Simulation summary

r2SCAN+rVV10 on rescaled rev-vdW-DF2 geometries predicts that Pd in place of one Si atom 2.7 Å below the Si-terminated IrSi(011) surface (axes b < a < c) (remark: the same calculation in rev-vdW-DF2 missed its lab check on pure metals; reference state: a whole plane shifted sideways, so it may depend on the slab's size) has a seg. energy (ref. like site at depth 4.5 Å, negative favors this site) of 0.04 eV.
ωB97M-V//ωB97X-D3(BJ) predicts that the gas-phase ligand exchange B(CH3)3 + Si(CH3)3(N(CH3)2) → B(CH3)2(N(CH3)2) + Si(CH3)4 has an Eckart transmission coefficient for the highest-energy transition state at 100 °C of 1.1, an Eckart transmission coefficient for the highest-energy transition state at 200 °C of 1, an Eckart transmission coefficient for the highest-energy transition state at 300 °C of 1 and an Eckart transmission coefficient for the highest-energy transition state at 400 °C of 1.
rev-vdW-DF2 predicts that I-precovered (6.8 nm⁻²), Al-terminated θ-CuAl2(001) with adsorbed Al(CH3)3 (A = 1.46 nm²) (remark: the surface itself rearranges) has a length of the Al–C bond in the adsorbed state of 1.98 Å.
ωB97M-V/SMD//B3LYP-D4 gives TS1 for Al–O bond cleavage in Al(OH)F(H2O)-OAl(OH)2(H2O) (Al2O3 cluster model) by aqueous HF2⁻ (3 further explicit waters, etchant at 1 mol/L, a path on which the metal first binds the new group; at this point: Al-F forms) a Wiberg bond index of the Al–O bond to the leaving group of 0.47, a central Al atomic charge (IAO) of 1.54 e, a net atomic charge of the leaving O from IAO population analysis of -0.91 e and a Wiberg bond order (WBO) of the forming aluminum–fluorine bond of 0.12.
PBEsol on HSE06 geometries predicts that a Sc–N defect pair (Sc_Hf–N_O) in monoclinic hafnium oxide (charge -1, spin 1/2, on the O site with 4 Hf at a mean 2.20 Å, about C1 symmetry, nucleus: O with 4 Hf at 2.12 to 2.29 Å, 2.61 Å from the atom with the most spin) (remark: this charge is never the stable one; the sign means little, as η is near 1) has a ¹⁷O quadrupolar coupling constant CQ of -0.70 MHz.
HSE06 on r2SCAN geometries gives an O atom (bonded to 1 In and 2 Ga; to 3 Ga without the defect; 1.67 Å from the defect) at interstitial H (charge -1; as a hydroxyl; nearest metals In at 2.6 Å, In at 2.6 Å, Ga at 2.7 Å, Ga at 2.8 Å and Ga at 3.0 Å) in a-In–Ga–Zn–O with cation ratio In:Ga:Zn = 1:2:1 (remark: such values missed their lab check; a learned potential made the glass; metals trap two of the electrons, and in HSE06 such forms are almost never as stable as charge +1; includes a lasting rearrangement of the glass) a ¹⁷O C_Q of -2.88 MHz.
PBEsol on r2SCAN+rVV10 geometries predicts that a free-standing (-111) slab of monoclinic (P21/c) Hf0.5Zr0.5O2 with 6 cation layers (Hf and Zr in alternate planes, with 2 H2O taken up on each face, doped with 2 N for O and 1 O vacancy per 44 Å² cell, dopants in the middle layers) (remark: not checked against measurements) has an E_sol (NH3 in, H2O out) of 2.923 eV per N.
ωB97M-V/SMD//B3LYP-D4 predicts that Sc–N bond cleavage in ScCl2(H2O)-NHSc(OH)2(H2O) (a cluster model of ScN) by H3PO4 in aqueous solution (explicit solvation by 3 further H2O, 1 mol dm⁻³ etchant, mechanism in which the metal first coordinates the new ligand) (remark: this method missed its lab check; rough, as its top isn't a saddle; the metal has fewer neighbors than in many solids, so may react far more easily than its film; the metal may hold too few waters; ωB97M-V's barriers on metals are below measured ones; forms with a further bridge, which can be much lower, were left out) has an overall free-energy barrier ΔG‡ (25 °C, largest climb from the reactants or any earlier minimum, even an off-pathway one) of 72.7 kJ mol⁻¹ and a base-10 logarithm of the per-bond Eyring rate in s⁻¹ at 25 °C and an etchant concentration of 1 mol L⁻¹ of 0.1.